crystal  symmetry  case  theory  result
orthorhombic Co1 Ru1 Ta1  Imma  -  OFR2  electronic density of states near the Fermi level (within about 0.4 eV) 1.297 states/eV per atom
tetragonal Ca1 La9 Y2  P4/mmm  neutral point defect Ca(La) (site 1 of 4), simulation box of 24 atoms  WC  electronic density of states near the Fermi level (within about 0.4 eV) 1.503 states/eV per atom
tetragonal As1 In2 La5  I4/mcm  point defect Sn(As), 1/4 substitution  LDA  electronic density of states near the Fermi level (within about 0.4 eV) 1.009 states/eV per atom
orthorhombic As1 Co1 S1  Pmn21  -  rMS-RPBEl  electronic density of states near the Fermi level (within about 0.4 eV) 0.090 states/eV per atom
tetragonal Cr1 Nb2  I4/mmm  neutral point defect B(i), simulation box of 27 atoms  MVS  electronic density of states near the Fermi level (within about 0.4 eV) 0.954 states/eV per atom
BaPdP  P213  -  r2SCAN  electronic density of states near the Fermi level (within about 0.4 eV) 0.414 states/eV per atom
tetragonal Al4 Ni2 Pt1 Ru1  P4mm  -  optB88-vdW  electronic density of states near the Fermi level (within about 0.4 eV) 0.395 states/eV per atom
orthorhombic B1 S2 Se1 Y4  Cmmm  -  PBEsol  electronic density of states near the Fermi level (within about 0.4 eV) 0.297 states/eV per atom; Hill shear modulus 61.06 GPa; aggregate Young's modulus Y (VRH) 149.7 GPa; maximum phonon frequency at Γ (simulation cell) 450.9 cm⁻¹; formation energy referenced to the Cmmm phases of Y4BSe3 and Y4BS3 -20.25 meV per atom; Hill-averaged Poisson ratio 0.226
RhAl2Cu2  P4/m  -  LDA  electronic density of states near the Fermi level (within about 0.4 eV) 0.366 states/eV per atom
cubic Ge1 Ir1 V6  Pm-3  point defect Zn(Ge), 1/4 substitution  optB88-vdW  electronic density of states near the Fermi level (within about 0.4 eV) 1.042 states/eV per atom
rhombohedral In3 Te4 Y1  R-3m  neutral point defect Va(In) (site 1 of 2), simulation box of 32 atoms  LDA  electronic density of states near the Fermi level (within about 0.4 eV) 0.341 states/eV per atom
orthorhombic Pd3 W1  Fmmm  -  PBEsol  electronic density of states near the Fermi level (within about 0.4 eV) 0.642 states/eV per atom